Fe1 Ru1 Te4 [P2/m, no. 10], neutral V(Ru), pure-element reservoirs, 24-atom supercell / r2SCAN+rVV10 / defect formation enthalpy ΔHf: 1.93 eV